Simulation summary

Within rev-vdW-DF2, N on S's site beside N on S's site across the layer in free-standing monolayer 2H-MoS2 (remark: a lower bound, as the guest's own compounds aren't counted; not checked against measurements) is found to have a formation energy when neutral (Mo-rich, with N from N2 gas) of 0.72 eV and a formation energy when neutral (S-rich, with N from N2 gas) of 3.40 eV.
KAg2 in P63/mmc (r2SCAN structure) was studied in PBEsol + Boltzmann transport with a constant relaxation time (remark: the same calculation in r2SCAN missed its lab check on Hall coefficients for a constant mean free path), where its ordinary weak-field Hall coefficient at 295 K (negative if electron-like) (field along a) equals -1.54 ×10⁻¹⁰ m³/C, its ordinary weak-field Hall coefficient at 295 K (negative if electron-like) (field along c) equals -2.66 ×10⁻¹⁰ m³/C and its ordinary weak-field Hall coefficient at 295 K (negative if electron-like) (averaged over directions) equals -1.91 ×10⁻¹⁰ m³/C.
The reaction HfCl4 → HfCl3* + Cl* at a full inhibitor layer of CF3COOH (bound by CF3COOH → C2O2F3* + ½ H2; 6.1 per nm²) on clean (111) surface of copper (at a gas pressure of 10 Pa, in a 1.48 nm² simulation cell) was studied in transition-state theory on optB88-vdW//r²SCAN+rVV10 (remark: not checked against measurements; the inhibitors move aside, over an unknown barrier; the top may be a constrained point on the way into the layer; with estimated vibrations), where its log10 of the rate constant of the reaction from the adsorbed state in s⁻¹ (250 °C) equals -6.8.
Within binary-encounter-Bethe (BEB) theory on Hartree-Fock orbitals with an ωB97M-V threshold, gaseous HfF3 (name: hafnium trifluoride) (remark: not checked against measurements; Hartree-Fock's electronic state may differ from DFT's) is found to have a peak total electron-impact ionization cross section of 6.42 Å² and an electron energy at the peak of the ionization cross section of 108 eV.
Within PBE0-D3(BJ)//ωB97X-D3(BJ), the gas-phase dissociative electron attachment e⁻ + HfCp2 → HfCp + Cp⁻ (remark: not checked against measurements; a ground state's spin is unsure) is found to have a thermochemical threshold energy at 0 K of 2.91 eV.
Within BEEF-vdW on rescaled rev-vdW-DF2 geometries, Ru in place of one Ir atom 3.5 Å below the Si-terminated IrSi(011) surface (axes b < a < c) (remark: the same calculation in rev-vdW-DF2 missed its lab check on pure metals) is found to have a substitution energy (Ru taken from solid Ru, Ir returned to solid Ir) of 0.31 eV.
the removal of one iodine atom from an isolated CHI molecule to leave CH was studied in PBE0-D3(BJ)//ωB97X-D3(BJ) (remark: not checked against measurements; a ground state's spin is unsure), where its bond dissociation energy at 0 K equals 2.81 eV.
Within PBE0-D3(BJ)//ωB97X-D3(BJ), the gas-phase reaction Ru(C2H5)Cp(CO) + Si(OH)(NH2)3 → RuH(OSi(NH2)3)(C2H5)Cp(CO) (second reactant: a molecular model of a silanol on nitride; surface modeled: silicon nitride) (remark: not checked against measurements) is found to have an activation enthalpy at 298 K (from separated reactants, singlet path) of 83.2 kJ/mol.
the gas-phase dissociative ionization e⁻ + CF2CFCF2 → CF2=C=CF2 + F⁺ + 2 e⁻ (parent molecule: pentafluoroallyl radical) was studied in r²SCAN-D4//ωB97X-D3(BJ) (remark: not checked against measurements), where its thermochemical threshold energy at 0 K equals 20.45 eV.
Within r2SCAN meta-GGA, F at the coincidence interface of Ir(111) with Ti-terminated TiN(111) (one solute atom per 1.02 nm², matched at 16:13 surface cells, rotated by 13.9°, TiN strained by 0.8% and 0.8%) (remark: not checked against measurements; an idealized interface, with no sites tried inside the TiN; the conductor would break within itself first) is found to have a free-surface segregation energy from a substitutional site in bulk Ir (negative if bound) (solute on the TiN fracture surface) of -7.32 eV.
The removal of one surface atom as SiBr4(g) on Si(100)-(2×1), with one H on each dimer atom, after replacing 6.8 H per nm² by Br (1.18 nm² cell) was studied in HSE06//r²SCAN+rVV10 (remark: not checked against measurements; an upper bound), where its removal energy (at the easiest site found, with any ligands taken from the surface) equals 5.53 eV.
Within r²SCAN+rVV10, a slab model of the orthorhombic Pca21 Hf0.5Zr0.5O2 (101) surface (free-standing, 8 cation layers) (polar c axis, alternating Hf/Zr planes, 1 × (O → 2 F) per 37 Å² surface cell on each side) (remark: not checked against measurements) is found to have an energy of the crystal that it was cut from relative to the bulk monoclinic (P21/c) phase of 38.7 meV per cation.
the aqueous-phase deprotonation [In(C2H3N3)(H2O)5]³⁺ → [In(C2H3N3)(OH)(H2O)4]²⁺ + H⁺ (ligand, in any protonation state: 1,2,4-triazole) was studied in ωB97M-V/SMD//B3LYP-D4 with 12 explicit outer waters (remark: this method missed its lab check; the method's mean absolute error on like measurements is 1.6 log units; a structure keeps a stray imaginary mode), where its pKa at 25 °C equals 3.7 and its standard Gibbs energy of reaction at 25 °C equals 21.2 kJ/mol.
the reaction Al(Me-amd)(CH3)2* → Al(Me-amd)(CH3)* + CH3* on Ni(111) (Me-amd: N,N'-dimethylacetamidinate) was studied in rev-vdW-DF2, where its Al-C distance in the transition state (breaking bond) equals 2.48 Å, its magnitude of the transition state's imaginary frequency (rigid slab) equals 72 cm-1, its net Bader charge on the adsorbate in the transition state equals 0.39 e and its zero-point correction to the forward barrier equals -0.03 eV.
Within r²SCAN with HSE06 band edges, a substitutional Y impurity at the Al site in GaAl7N8 in Cm (ordered alloy, 2a site coordinated by 4 N at an average distance of 1.90 Å, under the growth conditions most favorable for this defect, Δμ_Y = -2.62 eV and Δμ_Al = -1.96 eV relative to the elemental phases) (remark: not converged with the cell's size; not checked against measurements) is found to have a formation energy with Fermi level at valence band top (charge 0) of 2.11 eV and a formation energy with Fermi level at valence band top (charge -1) of 7.94 eV.
The reaction [C4H4S]* + Ru(tmm)(CO)3 → [C4H4S]Ru(tmm)(CO)2* + CO (Ru(tmm)(CO)3 = tricarbonyl(trimethylenemethane)ruthenium) at a full inhibitor layer of thiophene (bound by thiophene → C4H4S*; 2.5 per nm²), less one molecule per cell, on clean (0001) surface of ruthenium (at a gas pressure of 10 Pa, in a 1.57 nm² simulation cell) was studied in transition-state theory on rev-vdW-DF2//r²SCAN+rVV10 (remark: not checked against measurements; from a constrained structure, not a true saddle; other bonds change too; the top may be a constrained point on the way into the layer; with estimated vibrations), where its log10 of the net rate per site in s⁻¹, ignoring competing reactions (150 °C) equals -0.4, its log10 of the net rate per site in s⁻¹, ignoring competing reactions (250 °C) equals -0.6 and its log10 of the net rate per site in s⁻¹, ignoring competing reactions (350 °C) equals -0.8.
Within r²SCAN-D4/SMD//B3LYP-D4, the wet-etch reaction in which liquid water breaks the Ge-Ge bond of germanium modeled as a GeH2(GeH3)-GeH3 cluster (model with 3 extra explicit waters, reacting directly in pure water without forming an adduct) (remark: this method missed its lab check) is found to have a Gibbs energy of the reactant complex relative to the separated reactants (25 °C) of 20.4 kJ/mol, a Gibbs energy of the intermediate relative to the separated reactants (with the bond broken and a new group on the center, 25 °C) of 148.3 kJ/mol and a Gibbs energy of the product complex relative to the separated reactants (25 °C) of 39.4 kJ/mol.
Within r²SCAN molecular dynamics, the Si recoil in SiC in P6_3mc (4H stacking, struck atom on one of the non-equivalent sites with 4 C first neighbours, 0 K cell of 192 atoms, knocked towards a bonded neighbour approx. 3° from head-on, 3° from a first-neighbour direction, polar angle 109° from c, C atom 1.9 Å ahead along the recoil line and 0.1 Å off it, individual trajectory with 22.6 eV initial kinetic energy) is found to have a kinetic energy of the struck atom (at 3.61 fs) of 18.54 eV, a kinetic energy of the struck atom (at 5.44 fs) of 12.47 eV, a kinetic energy of the struck atom (at 7.38 fs) of 5.92 eV, a kinetic energy of the struck atom (at 11 fs) of 1.32 eV, a kinetic energy of the struck atom (at 16.68 fs) of 0.24 eV and a kinetic energy of the struck atom (at 24.84 fs) of 0.04 eV.
An O atom (neighbours Ga at 1.83 Å (which has 4 O), Zn at 1.92 Å (4 O), In at 2.28 Å (6 O)) in a-InGaZnO (In:Ga:Zn = 1:1:4) (defect-free cell from quench 2, reconstructed into a lower-energy geometry, 1 eV spectral smearing, energy scale anchored to the experimental peak of ZnO) was studied in r²SCAN with a full core hole (remark: such values missed their lab check; a learned potential made the glass), where its onset of the O K-edge absorption (where the cross-section reaches 0.25 Mb) equals 531.74 eV, its centroid of the O K-edge absorption (over 528 to 548 eV) equals 538.53 eV, its peak energy of the O K-edge absorption (1st of 3 peaks) equals 534.0 eV, its peak energy of the O K-edge absorption (2nd of 3 peaks) equals 536.0 eV and its peak energy of the O K-edge absorption (3rd of 3 peaks) equals 543.8 eV.
Within r²SCAN+rVV10, isolated Ca atom on defective free-standing ML 1H-WS2 (one V_S, upper S sublayer) (adsorbed from above) (remark: this method missed its lab check) is found to have a height above the sheet's mid-plane of 2.54 Å.
The complex formed by a substitutional N impurity at the O site and a substitutional N impurity at the O site in m-HfO2 (charge +1, spin 1/2, on the O site with 3 Hf at a mean 2.08 Å and the O site with 3 Hf at a mean 2.08 Å, about C1 symmetry, nucleus: Hf with 6 O at 2.06 to 2.27 Å and 1 N at 2.20 Å, 3.01 Å from the atom with the most spin) was studied in DD-PBE0 on HSE06 geometries (remark: the isotropic part lacks core polarization), where its isotropic ¹⁷⁷Hf hyperfine coupling a equals 89.3 MHz and its axial ¹⁷⁷Hf hyperfine coupling b (A∥ = a + 2b) equals 5.77 MHz.
Within HSE06 on r²SCAN+rVV10 geometries, the nonpolar orthorhombic Pbcn polymorph of Hf0.5Zr0.5O2 in which Nb occupies 12.5% of the metal positions and N occupies 6.25% of the anion positions (zero stress, one Hf14Zr14Nb4O60N4 special quasirandom structure (SQS)) (remark: not checked against measurements) is found to have a highest filled level relative to the polar Pca21 phase's (aligned at the anions) of -0.24 eV and a lowest empty level relative to the polar Pca21 phase's (aligned at the anions) of 0.30 eV.
Within r2SCAN meta-GGA, Hg at the Σ7 (321)[-111] symmetric tilt grain boundary in fcc Al (substituting for Al 0.5 Å from the boundary plane, one solute atom per 1.19 nm²) (remark: this method missed its lab check) is found to have a segregation energy from a substitutional site in bulk Al (negative if bound) of -0.52 eV.
A recoiling Ge atom in Ge in Fd-3m (bonded to 4 Ge, 144-atom cell at 0 K, kicked about 3° off [100], 52° from pointing at a bonded neighbour, on a line that passes 1.9 Å from the Ge atom 1.5 Å ahead, one trajectory after a recoil of 17.2 eV) was studied in r²SCAN molecular dynamics, where its kinetic energy of the struck atom (at 663.73 fs) equals 0.25 eV.